First-principles data

When Zn2Bi in I41/amd is calculated with revPBE, the average DOS within approximately ±0.2 eV of the Fermi level is 0.434 states/eV per atom.

We ran PET-MAD-S 1.6 (machine-learned potential) on Nb2Ta3 in I4/mmm and found that its G_Hill is 25.19 GPa, its Hill Young's modulus E_H is 70.72 GPa, its C11 is 151.6 GPa, its C12 is 107.9 GPa, its C13 is 108.4 GPa and its C33 is 148.1 GPa.

We ran DFT (PBEsol) on ordered In₀.₄Al₀.₆P in Imm2 ((100)-plane biaxial strain: -1%) (remark: without LO-TO splitting) and found that its maximum zone-center phonon frequency (no LO-TO splitting) is 446 cm^-1.

We ran SCAN on HfNbGe4 in F222 (remark: doubtful: it includes the strain energy of another functional's geometry) and found that its enthalpy of formation is -0.43 eV/atom.

We ran PET-OMat-S (machine-learned potential) on AlTlPAs in P3m1 and found that its G_Hill is 27.17 GPa, its Hill Young's modulus E_H is 70.11 GPa, its C11 is 90.99 GPa, its C12 is 41.23 GPa, its C13 is 30.81 GPa and its C33 is 114.1 GPa.

When ordered CoGe₀.₂₅Si₀.₇₅ in R3 (under an applied pressure of 3 GPa) is calculated with PET-OMAD-S (machine-learned potential), the lowest zone-center optical phonon frequency (negative if imaginary) is 179.2 cm^-1.

When CaPbTi2O6 in I4mm is calculated with DFT (PBE), the harmonic mean of the directional hole effective masses is 0.809 m_e.

We ran DFT (PBEsol) on Zr₃N₂O₃ in Cmcm ([001] axis strained uniaxially by -0.5%) and found that its maximum first-shell bond length around zirconium is 2.299 Å and its mean lateral strain ε_lat is 0.121 %.